First-principles data

crystal & system & method & remark & mean energy of the second-lowest majority-spin Ce f level in the conduction band (above the valence band edge) [eV] & bottom of the second-lowest majority-spin Ce f level in the conduction band (above the valence band edge) [eV] & top of the second-lowest majority-spin Ce f level in the conduction band (above the valence band edge) [eV] & filling of the second-lowest majority-spin Ce f level in the conduction band [%] & share on Ce of the second-lowest majority-spin Ce f level in the conduction band [%] \\
\hline
Ce-substituted InGaZnO$_{4}$ (R3m, 25% of the In sublattice, 3.1×10²¹ cm⁻³) & crystal with separate Ga and Zn layers, neutral dopants in a periodic supercell, undoped r2SCAN lattice parameters, without SOC & LAK on r2SCAN geometries & not checked against measurements; dopant states pin the Fermi level, so the carrier count is an estimate & 4.43 & 4.31 & 4.48 & 0.0 & 83 \\
Ce-substituted InGaZnO$_{4}$ (R3m, 11.1% of the Ga sublattice, 1.4×10²¹ cm⁻³) & crystal with separate Ga and Zn layers, neutral dopants in a periodic supercell, undoped r2SCAN lattice parameters, without SOC & TASK on r2SCAN geometries & not checked against measurements; dopant states pin the Fermi level, so the carrier count is an estimate & 3.94 & 3.39 & 4.27 & 0.0 & 93 \\
Ce-substituted InGaZnO$_{4}$ (R3m, 25% of the Ga sublattice, 3.1×10²¹ cm⁻³) & crystal with separate Ga and Zn layers, neutral dopants in a periodic supercell, undoped r2SCAN lattice parameters, without SOC & TASK on r2SCAN geometries & not checked against measurements; dopant states pin the Fermi level, so the carrier count is an estimate & 4.26 & 3.74 & 5.07 & 0.0 & 93 \\